Calculated properties

MACE-MPA-0 (machine-learned potential) gives Ta4CN3 (#164) an average volume per atom of 10.8 Å3/atom.
PBEsol predicts that RbCsCuBr4 (#119) (remark: doubtful: the gap is so narrow that the bands may be inverted) has a directionally averaged hole effective mass (harmonic mean) of 1.243 m0.
PBEsol+D3(BJ) gives ordered InGa0.5Al0.5O3 (#146) an electron band mass of 0.23 m0.
LAK predicts that ordered Na0.5Li0.5Se (#164) (remark: doubtful: it includes the strain energy of another functional's geometry) has a heat of formation of -0.97 eV atom⁻¹.
GFN1-xTB (tight binding) gives Al6P5N (#157) (+1.2% biaxial strain in the (0001) plane) an E(ε) − E(0) of 2.778 meV/atom and a half-trace of the in-plane stress tensor (compression negative) of 1.813 GPa.
PBE predicts that an atomically thin sheet of Sb2SSeTe (+1.5% biaxial strain in its plane) (remark: without LO-TO splitting) has a top zone-centre optical mode of 225 cm-1.
PBE predicts that cubic perovskite SrHfO3 (at 12 GPa) (remark: doubtful) has a second-order elastic constant C11 of 443.9 GPa.
GW (G₀W₀@PBE) predicts that K2Te (#194) has a calculated band gap E_g of 3.00 eV.
PET-OMat-S (machine-learned potential) gives LaYPt4Ga4 (#99) an average volume per atom of 19.3 Å3/atom.
optB88-vdW predicts that GeSi13 (#160) (+2% biaxial strain in the (0001) plane) has a directionally averaged hole effective mass (harmonic mean) of 0.217 m0.
LDA predicts that ordered VS0.5Se1.5 (#156) (-1% biaxial strain in the (0001) plane) has a density of states within about 0.2 eV of the Fermi energy of 0.833 states/eV per atom, a DOS spin polarization near E_F of -8.86 % and a highest spin magnetic moment among all atomic sites of 0.496 μB.
RPBE predicts that NiRu (P4/mmm) has a calculated band gap E_g of 0.00 eV.
PET-OMat-S (machine-learned potential) gives YTi2Si2 (#164) a compression modulus of 79 GPa.
mBJ predicts that ScBi2FeO6 (R3) (+1% biaxial strain in the (0001) plane) has a magnetization M of 0.50 μ_B/atom.
PBEsol predicts that Na3OCl (#221) (+2% biaxial strain in the (111) plane) (remark: without LO-TO splitting) has a top zone-centre optical mode of 390 cm-1.
LDA predicts that ordered TaMoS3.5Se0.5 (#156) has a density of states within about 0.4 eV of the Fermi energy of 0.329 states/eV per atom.